First-principles data

Interstitial Zn in cubic BAs [F-43m] was studied in DD-RSH-CAM (remark: this charge state isn't settled), where its r$_{min}$(Zn–B), charge state q = +2 equals 2.14 Å, its r$_{min}$(Zn–B), charge state q = +1 equals 2.14 Å and its r$_{min}$(Zn–B), charge state q = 0 equals 2.13 Å.